We ran r2SCAN on r2SCAN+rVV10 geometries on the reaction Ca-O + H2O → Ca-OH + H-O of one molecule with one Ca-O bond in CaMgSi2O6 glass (at one 2.24 Å bond picked for a low transition state, with the attacked Ca bonded to 5 O, and the leaving O to 1 Si, 1 Mg and 1 Ca at angles of 99° and 107° to the bond) (remark: barely checked against measurements; a learned potential made the glass; other bonds change too; probably about 0.2 eV too low, to judge by coupled cluster on molecules; the search is unsure in glasses with a metal; the attacked bond doesn't fully break) and found that its relative TS energy ΔETS (w.r.t. the gas-phase reactant and guest-free glass) is -0.32 eV and its ΔE‡ relative to the molecule's lowest minimum beside the bond is 0.28 eV.
We ran ωB97M-V/SMD//B3LYP-D4 on the aqueous etch step in which OH⁻ breaks the Si-O bond of the Sn-silicate cluster Si(OH)3-OSn(OH)3 (associative pathway, 3 additional explicit waters, etchant concentration 1 mol/L) (remark: this method missed its lab check; the metal has fewer neighbors than in many solids, so may react far more easily than its film; the metal may hold too few waters; forms with a further bridge, which can be much lower, were left out) and found that its contribution of the gas-phase electronic energy to Δ‡G at T = 25 °C is 116.2 kJ/mol, its continuum solvation contribution to the Gibbs energy of activation at 25 °C is -1.4 kJ/mol, its zero-point correction to the Gibbs free energy barrier at 25 °C is -17.2 kJ/mol, its finite-temperature enthalpy correction to the Gibbs free energy barrier (without ZPVE) at 25 °C is -1.7 kJ/mol and its contribution of the entropy of activation to ΔG‡ at 25 °C (−TΔS‡) is 2.8 kJ/mol.
When Si(i) in rutile stannic oxide is calculated with r2SCAN with HSE06 band edges (remark: a lower state may be missing; an unsure finite-size correction; the host's gap may be too narrow; the carriers probably lie mostly on the host's atoms), the (4+/3+) transition level above the valence band is 2.63 eV, the (4+/3+) transition level below the conduction band is 0.22 eV, the (3+/+) transition level above the valence band is 2.78 eV and the (3+/+) transition level below the conduction band is 0.07 eV.
We ran RPBE//rev-vdW-DF2 on an adlayer of CH on Mo(110) (1.12 nm² cell) and found that its E_form per adsorbate (mean, 14.3 nm⁻², reference states CH4(g), H2(g)) is 1.59 eV.
When an ordered monolayer of the phosphonic acid C6H7O3P (R-PO(OH)2 → RPO3H* + ½ H2, R = phenyl) on clean Ru(0001) (packing density 3.97 molecules/nm², 2 per supercell) is calculated with BEEF-vdW on rev-vdW-DF2 geometries (remark: not checked against measurements), the energy of reaction per attached molecule starting from the unfunctionalised substrate and the gas (negative if downhill) is -1.78 eV and the work function Φ of the uncoated substrate is 5.24 eV.
We ran binary-encounter-Bethe (BEB) theory on Hartree-Fock orbitals with an ωB97M-V threshold on gaseous GeH(OMe)2 (name: hydridodimethoxogermanium) (remark: not checked against measurements) and found that its maximum total EI cross section is 11.8 Å² and its energy of the electron-impact ionisation cross-section maximum is 80 eV.
We ran a collision-limit estimate on CCSD(T)//PBE0-D3(BJ) on the gas-phase reaction Si(OMe)3(hfac) → Si(OMe)3 + hfac (hfac: hexafluoroacetylacetonato) (remark: not checked against measurements) and found that its log10 of the upper limit to the high-pressure-limit rate constant (s⁻¹) at 200 °C is -30.9, its log10 of the upper limit to the high-pressure-limit rate constant (s⁻¹) at 300 °C is -21.8 and its log10 of the upper limit to the high-pressure-limit rate constant (s⁻¹) at 400 °C is -15.4.
When Si3N4 [P63/m] (β-Si3N4-type structure, in tension along [0001], other stresses relaxed) is calculated with DFT-r2SCAN, the relative change in volume ΔV/V0 under 15% tensile strain is 8.4 %, the relative change in volume ΔV/V0 under 17.5% tensile strain is 9.5 %, the relative change in volume ΔV/V0 under 20% tensile strain is 10.2 %, the relative change in volume ΔV/V0 under 22.5% tensile strain is 10.6 %, the relative change in volume ΔV/V0 under 25% tensile strain is 10.5 % and the relative change in volume ΔV/V0 under 26.2% tensile strain is 9.6 %.
When Vac(Ta) in tetragonal tantalum trialuminide (Al3Ta) [I4/mmm] (tetragonal D0_22-ordered, space group I4/mmm (No. 139)) is calculated with PBEsol + dilute-defect thermodynamics with r2SCAN vibrations (remark: the same calculation in r2SCAN missed its lab check on diffusion in compounds), the log10 of the equilibrium defect site fraction (per lattice site) at 400 °C, on-stoichiometry is -9.1, the log10 ceq (per lattice site) at 400 °C, Al-rich by 0.2 at.% is -2.6 and the log10 ceq (per lattice site) at 400 °C, Ta-rich by 0.2 at.% is -14.1.
We ran rev-vdW-DF2 on WOF4* + Al* -> WOF3* + AlF* on W (110) (remark: this method puts whole depositions too far uphill) and found that its reaction energy at infinite separation of the adsorbed species is -1.55 eV.
We ran RPBE on rescaled r2SCAN geometries on an isolated 1.24 nm thick (111) slab of cubic copper (Cu) [Fm-3m] (d = 6 ML, current parallel to [1-21], T = 300 K) (remark: not checked against measurements) and found that its ballistic conductance per unit width G/W is 17.5 G₀/nm, its area-specific ballistic conductance G_bal/A is 1.07 ×10¹⁵ S/m², its conductance per unit cross section relative to bulk in the ballistic limit is 0.994 and its relative conductivity σ/σ_bulk (constant-τ approximation, same τ for both) is 0.983.
We ran ωB97X-D3(BJ) on gaseous MgCl(OtBu)⁺ (doublet, cation of: (tert-butoxo)chloromagnesium) and found that its ZPVE is 3.403 eV.
We ran HISS on P(O) in monoclinic hafnium dioxide [P2_1/c] (at the O site with 3 Hf neighbors (average distance 2.08 Å), spin moment 1 μB in the +2 charge state and 0 μB in the +1 charge state, with the +1 charge state in a metastable structure) (remark: it has rearranged away from the named sites; one charge is never the lowest (negative U); the host also self-traps holes; such barriers missed their lab check, and real ones can be far lower) and found that its activation barrier for capture of a hole at charge +1, Marcus model is 1.12 eV.
When Fe on Ta's site in Ta3N5 [Cmcm] (on the 4c site with 6 N neighbours at a mean 2.08 Å) is calculated with r2SCAN with HSE06 band edges (remark: a further charge may be stable; this method missed its lab check), the most positive stable charge is 4 e.
We ran rev-vdW-DF2 on an ordered monolayer of the amine C8H19N (R-NH2 → RNH2*, R = octyl) on clean Co(0001) (packing density 4.76 molecules/nm², 1 per supercell) (remark: not checked against measurements) and found that its energy of reaction per attached molecule starting from the unfunctionalised substrate and the gas (negative if downhill) is -1.37 eV, its ΔE_rxn per unit area (vs uncoated surface + gas, negative if exothermic) is -6.5 eV/nm² and its work function Φ of the uncoated substrate is 5.23 eV.
When the N(Si)–O(i) complex in c-elemental silicon (most stable geometry for each charge state) is calculated with DFT-r2SCAN (remark: one charge would lose its carrier to a band), the (+/0) donor level above the valence band is 0.00 eV, the rate of change with pressure of ET − EV for the (+1/0) level is 48 meV/GPa and the pressure derivative of the (+1/0) level depth below the conduction-band minimum is -65 meV/GPa.
When a-InGaZnO4:H_i (number of atoms: 168, sample index: 1) is calculated with r2SCAN + transition-state theory (remark: a learned potential made the glass; not checked against measurements), the DH/DD at 100 °C is 2.5, the DH/DD at 200 °C is 1.7, the DH/DD at 300 °C is 1.5 and the DH/DD at 400 °C is 1.3.
We ran transition-state theory on optB88-vdW//r2SCAN+rVV10 on PH3 adsorbed on amorphous Si2N2O with 1.7 NH2, 3.4 OH and 3.4 NH per nm² (1.18 nm² cell) (remark: not checked against measurements; one patch of a glass that a learned potential made; the slab has a lower form) and found that its Arrhenius activation energy Ea,des for desorption of the intact molecule, T = 250 °C is 0.27 eV, its log10 k_des (k_des in s⁻¹) for desorption of the intact molecule at 150 °C is 11.1, its log10 k_des (k_des in s⁻¹) for desorption of the intact molecule at 250 °C is 11.8, its log10 k_des (k_des in s⁻¹) for desorption of the intact molecule at 350 °C is 12.2 and its log10 k_des (k_des in s⁻¹) for desorption of the intact molecule at 450 °C is 12.4.
We ran B2GP-PLYP-D3(BJ)//ωB97X-D3(BJ) on the appearance of F⁺ from gaseous MoF3(NH2) under electron impact (co-products: MoF2(NH2) + 2 e⁻) (remark: not checked against measurements) and found that its thermochemical threshold at 0 K is 21.94 eV.
When initially bare InP(110), after adsorbing 2.7 H per nm² (1.47 nm² cell) is calculated with r2SCAN+rVV10, the initial-state mean Bader charge of the surface indium atoms that go on to bond 1 added H is 0.87 e, the avg. Bader partial charge, surface In carrying 1 added H, after modification is 1.00 e, the initial mean bond distance to back-bonded P neighbors, intact bonds, for surface In that takes up 1 added H is 2.512 angstrom and the average backbond length to P after the modification for surface In bound to 1 of the added H (intact backbonds only) is 2.580 angstrom.
When gaseous TaF5(py)⁺ (doublet, cation of: pentafluoro(pyridine)tantalum) is calculated with ωB97X-D3(BJ), the θ_max(F–Ta–N) is 180 degrees.
We ran r2SCAN-D4//ωB97X-D3(BJ) on the gas-phase dissociative ionization e⁻ + GeMe2Br → GeMe2 + Br⁺ + 2 e⁻ (remark: not checked against measurements; a structure keeps a stray imaginary mode) and found that its thermochemical threshold at 0 K is 14.63 eV.
When β-Ga2O3 (space group C2/m) doped with 3.2×10²¹ cm⁻³ Sn (8.33% substitution on the Ga sublattice) (uncharged dopants in a regular array, each next to 6 oxygen atoms, r2SCAN lattice as before doping, mirror-only site symmetry, SOC ignored) is calculated with DFT-r2SCAN (remark: the same calculation in HSE06 missed its lab check), the theoretical Eg(charged) − Eg(neutral) for the undoped host with as many extra electrons in jellium is -0.043 eV, the blue shift of the absorption edge of the undoped host at the same electron concentration in jellium is 1.880 eV, the optical effective mass of the undoped host with the same number of electrons added in a jellium background is 0.591 m0 and the Drude plasma frequency of the pristine host with the same electron concentration and a uniform compensating background is 2.72 eV.
We ran PBE0-D3(BJ)/SMD//B3LYP-D4 on the aqueous cleavage of the Si-O bond of SiF3-OSi(CH3)3 (a cluster model of a silylated oxide or low-k film) by F⁻ (3 further explicit waters, etchant at 1 mol/L, associative path) (remark: this method missed its lab check) and found that its Gibbs free energy of the product complex relative to the separated reactants at 25 °C is -3.5 kJ/mol.